First-principles data

Formula  Symmetry  System  Theory  Remark  Result
BAs  F-43m  coherent twin boundary on (111), a rotation twin, with 2×10²⁰ free holes per cm³  LDA on r²SCAN geometries  not checked against measurements  planar fault energy -1.7 mJ/m²
α-cristobalite SiO2(101) with 4.9 single silanols per nm²  -  band of the Si-O stretch of OH bonded to Si (mixed with the motion of the slab's own bonds; one mode per cell) at the reacting site after the step Mo(CO)6 → Mo(CO)5* + CO, 1.6 nm² cell  r²SCAN+rVV10  not checked against measurements; the product may have lower forms  IR intensity per cell with the field normal to the surface 54 km/mol
β-Si₃N₄(0001) surface with 6.0 NH₂/nm² and 6.0 NH/nm²  -  reaction N-H* + Si2Cl6 → N-Si(SiCl3)Cl2* + HCl (first ligand exchange; SiCl3 = trichlorosilyl), lateral cell area of 1.50 nm²  HSE06-D3(BJ)//r²SCAN+rVV10  not checked against measurements; other bonds change too  E(separated products) − E(separated reactants) -0.55 eV; energy change from separated reactants to products still adsorbed on the surface -1.52 eV; product desorption energy 0.96 eV
gas-phase dissociation MgEt(NH2) → MgEt + NH2  -  -  ωB97M-V//ωB97X-D3(BJ)  not checked against measurements  ΔE_diss(0 K) 3.63 eV
aminated (001) face of monoclinic-phase HfO₂ carrying 3.8 bridge-bonded NH₂ and 3.8 bridge-bonded OH per square nanometer, after adsorbing 1.9 molecules of HF per square nanometer  -  A = 1.05 nm² per surface cell  r²SCAN+rVV10  a rebuilt layer, which a real surface needn't reach; the starting surface has a lower form  total number of ruptured back bonds in the cell 2
glassy InGaZnO₄  -  Zn atom (bonded to 6 O; 2.59 Å from the defect) at interstitial H (charge +1; as a hydroxyl; nearest metals Ga at 2.6 Å, In at 2.6 Å, Zn at 2.6 Å, Zn at 2.9 Å and Ga at 3.2 Å)  LAK on r²SCAN geometries  such values missed their lab check; a learned potential made the glass; includes a lasting rearrangement of the glass  QCC C_Q for Zn-67 -14.5 MHz
the reaction [RuCl2(CO)3]2(g) + 26/3 SiH2I2(g) → Ru2Si3(s) + 13/3 SiI4(g) + 4/3 SiHCl3(g) + 6 CO(g) + 8 H2(g)  -  -  ωB97M(2) with measured sublimation enthalpies and rev-vdW-DF2's formation energy of the solid  the same calculation in ωB97M-V missed its lab check  ΔH_298K for the reaction -1.64 eV
dissociation of adsorbed OH into adsorbed H and O on Rh(111) with 6.0 preadsorbed CH₃C per nm²  -  lateral cell area: 1.01 nm²  r²SCAN+rVV10//rev-vdW-DF2  not checked against measurements; the slab's lower magnetic state isn't used  reaction energy with each species adsorbed separately -0.25 eV
CHCHCHCHCHO adsorbed on Cu(111)  -  -  optB88-vdW//rev-vdW-DF2  the same calculation in rev-vdW-DF2 missed its lab check  energy of formation from CH₄(g), H₂O(g) and H₂(g) 6.60 eV
CH3CCH2 adsorbed on Al-terminated RuAl(100)  -  -  optB88-vdW//rev-vdW-DF2  the same calculation in rev-vdW-DF2 missed its lab check  formation energy relative to CH₄(g) and H₂(g) 2.50 eV
Si(100)-(2×1):Cl with one Cl on each dimer atom  -  etch step (*Si)2(*SiCl)Si• + C2F6(g) → (*Si)2(*SiCl)SiF + CF3(CF2)(g) (the dangling bond taking F from C2F6), A = 1.18 nm² per surface cell  transition-state theory on HSE06-D3(BJ)//r²SCAN+rVV10  this method missed its lab check on barriers; semilocal DFT tends to lower or remove radicals' barriers  log10 of the rate of passing over the activation barrier in s⁻¹ per available site, gas reactant at 1 Torr, 25 °C -16.6; log10 of the rate of passing over the activation barrier in s⁻¹ per available site, gas reactant at 1 Torr, 250 °C -8.4; log10 of the rate of passing over the activation barrier in s⁻¹ per available site, gas reactant at 1 Torr, 600 °C -3.8; log10 of the first-order rate constant in s⁻¹ for reaction of the adsorbed reactant at 25 °C -7.9; log10 of the first-order rate constant in s⁻¹ for reaction of the adsorbed reactant at 250 °C 1.1
reaction MoF* → Mo* + F* on Mo(321) precovered with 5.4 F per nm²  -  lateral cell area: 1.11 nm²  harmonic transition-state theory on rev-vdW-DF2  this method missed its lab check on clean surfaces' barriers; the layer rearranges into a higher form than its reference, and a lower one may exist; may be too fast, as any rise to the separated fragments isn't counted  log10(k1/s⁻¹), forward step, T = 200 °C 5.5; log10(k1/s⁻¹), forward step, T = 300 °C 6.7; log10(k1/s⁻¹), forward step, T = 400 °C 7.5
monoclinic (P21/c) HfO2 with Y on 6.25% of the cation sites, compensating vacancies on 1.56% of the O sites and uncompensated vacancies on 1.56% of the O sites  -  stress-free, one quasi-random Hf30Y2O62 cell  r²SCAN+rVV10  -  effective coordination number of Y 6.3; average bond length lav of Y 2.234 Å; effective coordination number of Hf 6.5; average bond length lav of Hf 2.123 Å; effective coordination number of O 3.4; average bond length lav of O 2.129 Å
hydroxylated monoclinic ZrO2(-111), with 4.5 bridging OH per nm²  -  reaction O-H* + Hf(OtBu)4 → O-Hf(OtBu)3* + tBuOH (Hf(OtBu)4 = tetrakis(tert-butoxo)hafnium), 1.33 nm² cell  optB88-vdW//r²SCAN+rVV10  not checked against measurements  reaction energy before product desorption, relative to the separated reactants -2.26 eV; E(separated products) − E(separated reactants) -1.57 eV; net reaction energy with reactants and products at infinite separation and the surface annealed -1.75 eV; by-product desorption energy 0.70 eV
Pca2₁ HfO₂ with La on 6.25% and Ta on 6.25% of the cation sites  -  (001) film, equibiaxial strain 0%, one SQS realization, cell contents Hf₂₈La₂Ta₂O₆₄  r²SCAN+rVV10  -  effective coordination number of O 3.3; average bond length lav of O 2.131 Å
amorphous MoO3 with 4.1 OH per nm² (a model of molybdenum's native oxide)  -  reaction [C6H6N]* + MoO2Cl2 → Cl* + [C6H6N]MoO2Cl at a full inhibitor layer of aniline (bound by aniline + OH* → C6H6N* + H2O; 2.7 per nm²), 1.46 nm² cell, gas at 10 Pa  transition-state theory on optB88-vdW//r²SCAN+rVV10  not checked against measurements; an unconfirmed saddle; one patch of a glass that a learned potential made; with estimated vibrations  log10(net TOF / s⁻¹) at 250 °C, without competing reactions -4.4; log10(net TOF / s⁻¹) at 400 °C, without competing reactions -3.7; log10(net TOF / s⁻¹) at 550 °C, without competing reactions -3.1
step Ti(C₂H₅)I₃* + H* → TiI₃* + C₂H₆* on Al₃Ti(110) with Al termination  -  -  harmonic transition-state theory on r²SCAN+rVV10//rev-vdW-DF2  the same calculation in rev-vdW-DF2 missed its lab check on barriers  log10(k_rev/s⁻¹) at 300 °C, per site at unit coverages -1.3
amorphous In-Ga-Zn oxide (In:Ga:Zn = 3:1:1)  -  Ga atom (bonded to 5 O at 1.82 to 2.12 Å), defect-free, quenched sample 1  r²SCAN with semicore states  such values missed their lab check; a learned potential made the glass  ⁷¹Ga quadrupole coupling constant (C_Q) 23.0 MHz
OH-terminated amorphous Al₂O₃ (7.2 OH nm⁻²)  -  MoO2Cl2 adsorbed on a full inhibitor layer of 2,2,6,6-tetramethyl-3,5-heptanedione (enol) (bound by Hthd + OH* → C11H19O2* + H2O; 1.8 per nm²), less one molecule per cell,, slab cell with a surface area of 1.11 nm²  transition-state theory on optB88-vdW//r²SCAN+rVV10  not checked against measurements; one patch of a glass that a learned potential made; the slab has a lower form; with estimated vibrations  Arrhenius activation energy of molecular desorption at 400 °C 1.70 eV; log10 of the first-order rate constant for molecular desorption in s⁻¹ at 250 °C 1.3; log10 of the first-order rate constant for molecular desorption in s⁻¹ at 400 °C 4.9; log10 of the first-order rate constant for molecular desorption in s⁻¹ at 550 °C 7.2
Cl atom transfer from adsorbed SiCl₃CH₃ to the Si-terminated NbSi₂(101̄2) surface, leaving SiCl₂CH₃*  -  -  RPBE//rev-vdW-DF2  the reactant is unbound in this method, so this means little  intrinsic activation energy of the surface step, from the adsorbed reactant 0.86 eV
a free-standing (210) film of 7 cation layers cut from antipolar orthorhombic (Pbca) Hf0.5Zr0.5O2  -  indexed on a 10.0 × 5.2 × 5.1 Å cell, Hf and Zr in alternate planes, bare  r²SCAN+rVV10  not checked against measurements; the k-mesh can miss a band edge  ionisation potential referenced to the higher of the two faces' vacuum levels 5.59 eV; ionization energy (IE) on the side with the lower vacuum energy 5.34 eV; electron affinity (E_vac − EC), higher-E_vac face 2.04 eV; electron affinity relative to the lower of the film's two vacuum levels 1.79 eV; theoretical electronic band gap (counting any surface states) 3.55 eV
amorphous In-Ga-Zn oxide (In:Ga:Zn = 3:2:1)  -  O atom (bonded to 1 In, 2 Ga and 1 Zn; to 1 In and 2 Ga without the defect; 2.99 Å from the defect) at an O vacancy holding one H (charge -1; as H on metal; the missing O was bonded to 2 In and 1 Zn; nearest metals In at 2.0 Å, Zn at 2.3 Å, In at 2.5 Å, Ga at 2.8 Å and Ga at 3.4 Å)  HSE06 on r²SCAN geometries  such values missed their lab check; a learned potential made the glass; it may ionize in a larger cell; metals trap two of the electrons, and in HSE06 such forms are almost never as stable as charge +1  ¹⁷O quadrupole coupling C_Q (eQV_zz/h) 2.51 MHz
the gas-phase reaction Co(MeCp)(chd) + NH3 → Co(NH2)(chd) + MeCpH  -  chd: 1,3-cyclohexadiene  transition-state theory on r²SCAN-D4//PBE0-D3(BJ)  not checked against measurements; the saddle lies below the separated products; a ground state's spin is unsure; the products need a change of spin; the barrier from the reactants' complex may be much higher  log10(k′/s⁻¹), with k′ the pseudo-first-order rate constant at 100 Pa co-reactant and 200 °C -16.5; log10(k′/s⁻¹), with k′ the pseudo-first-order rate constant at 100 Pa co-reactant and 300 °C -13.0; log10(k′/s⁻¹), with k′ the pseudo-first-order rate constant at 100 Pa co-reactant and 400 °C -10.6
clean Ru(0001)  -  P atom (bonded to 3 Ru of the surface) of reacted PH3 (split into P (on Ru) and 3 × H (on Ru)), adsorption density 0.99 nm⁻²  r²SCAN on r²SCAN+rVV10 geometries  other products may be lower  ground-state q_Bader(P) -0.06 e; Bader charge on core-ionised P, counting the hole's positive charge -0.40 e; adsorbate Bader electron gain in the core-hole state (overstates charge transfer) 1.34